{"formula": "AgP₂BiS₆", "sg": "P1̄", "case": "Se replacing S (Se(S)) (site 2 of 6), 1 of 24 replaced", "xc": "MACE-MPA-0 (machine-learned potential)", "substitution energy [eV]": 0.18}
{"formula": "chalcopyrite ZnSnAs₂", "sg": "I4̄2d", "case": "Cd replacing Zn (Cd(Zn)), 1 of 8 replaced", "xc": "DFT-r2SCAN", "substitution energy [eV]": 0.35}
{"formula": "Sn₃PtS₅Se₃", "sg": "Pm", "case": "Cl replacing S (Cl(S)) (site 1 of 5), 1 of 10 replaced", "xc": "r2SCAN+D3(BJ)", "substitution energy [eV]": -0.18}
{"formula": "Pt3Al", "sg": "Pm-3m", "case": "Pb substituting for Al, 1 in 8", "xc": "SOGGA", "substitution energy [eV]": 2.63}
{"formula": "YPt₂Cu", "sg": "I4/mmm", "case": "Ta replacing Y (Ta(Y)), 1 of 8 replaced", "xc": "r2SCAN+SOC", "remark": "doubtful", "substitution energy [eV]": 0.61}
{"formula": "LaPt₂SnP", "sg": "Cmme", "case": "As replacing P (As(P)), 1 of 6 replaced", "xc": "DFT-PBEsol", "substitution energy [eV]": 0.36}
{"formula": "Ga₇AlAs₈", "sg": "Cmm2", "case": "C replacing As (C(As)) (site 1 of 4), 1 of 16 replaced", "xc": "DFT-HSE06", "remark": "doubtful", "substitution energy [eV]": 3.14}
{"formula": "Zn₂SnSiN₄", "sg": "I4̄", "case": "Fe replacing Sn (Fe(Sn)), 1 of 5 replaced", "xc": "DFT-PBEsol", "substitution energy [eV]": 1.50}
{"formula": "HfZr₂SnSe₈", "sg": "P3̄m1", "case": "In replacing Hf (In(Hf)), 1 of 4 replaced", "xc": "r2SCAN+D3(BJ)", "substitution energy [eV]": 3.87}
{"formula": "AlB₃N₄", "sg": "P4̄3m", "case": "Si replacing B (Si(B)), 1 of 12 replaced", "xc": "MACE-MPA-0 (machine-learned potential)", "substitution energy [eV]": 1.11}
{"formula": "Sc2PbHfO6", "sg": "R3", "case": "Mg substituting for Sc (site 2 of 2), 1 in 8", "xc": "r2SCAN+rVV10", "substitution energy [eV]": 4.09}
{"formula": "MnIn₂S₂Se₂", "sg": "Cm", "case": "Cu replacing Mn (Cu(Mn)), 1 of 4 replaced", "xc": "DFT-r2SCAN", "remark": "doubtful: it includes the strain energy of another functional's geometry", "substitution energy [eV]": 1.92}
{"formula": "Ga₇P₂Sb₅", "sg": "Cm", "case": "Sn replacing Ga (Sn(Ga)) (site 1 of 7), 1 of 21 replaced", "xc": "SOGGA11", "substitution energy [eV]": 0.77}
{"formula": "TiPt₂Se₃Te₃", "sg": "P3m1", "case": "Bi replacing Te (Bi(Te)) (site 3 of 3), 1 of 12 replaced", "xc": "r2SCAN+rVV10", "remark": "doubtful: it includes the strain energy of another functional's geometry", "substitution energy [eV]": 0.27}
{"formula": "AgAlS₂", "sg": "P3m1", "case": "Pt replacing Al (Pt(Al)), 1 of 9 replaced", "xc": "MACE-MPA-0 (machine-learned potential)", "substitution energy [eV]": 2.19}
{"formula": "Hf₂CN", "sg": "R3m", "case": "Si replacing C (Si(C)), 1 of 7 replaced", "xc": "DFT-r2SCAN", "substitution energy [eV]": 2.27}
{"formula": "ilmenite-type ZnTiO3", "sg": "R-3", "case": "Hg substituting for Zn, 1 in 8", "xc": "PET-OMat-S (machine-learned potential)", "substitution energy [eV]": 3.00}
{"formula": "In3Ga2As4Sb", "sg": "R3m", "case": "Ge substituting for Ga (site 2 of 2), 1 in 8", "xc": "MACE-MPA-0 (machine-learned potential)", "substitution energy [eV]": 1.00}
{"formula": "Cs2VF6", "sg": "Fm-3m", "case": "Cr substituting for V, 1 in 4", "xc": "BEEF-vdW", "remark": "doubtful: it includes the strain energy of another functional's geometry", "substitution energy [eV]": 1.16}
{"formula": "MoP", "sg": "P3m1", "case": "Sr replacing Mo (Sr(Mo)), 1 of 18 replaced", "xc": "DFT-HSE06", "remark": "doubtful", "substitution energy [eV]": 3.98}
{"formula": "Pb₄SSe₃", "sg": "P1̄", "case": "Te replacing S (Te(S)), 1 of 4 replaced", "xc": "DFT-HSE06", "remark": "doubtful: it includes the strain energy of another functional's geometry", "substitution energy [eV]": 0.36}
{"formula": "orthorhombic perovskite ZnGeO₃", "case": "Si replacing Ge (Si(Ge)), 1 of 8 replaced", "xc": "DFT-PBEsol", "substitution energy [eV]": -2.74}
{"formula": "PtCoO₂", "sg": "R3̄m", "case": "Ni replacing Co (Ni(Co)), 1 of 7 replaced", "xc": "DFT-r2SCAN", "substitution energy [eV]": 0.65}
{"formula": "FeTi2O5", "sg": "P-1", "case": "S substituting for O (next to 2 Fe and 2 Ti), 1 in 20", "xc": "AM05", "remark": "doubtful: it includes the strain energy of another functional's geometry", "substitution energy [eV]": 3.42}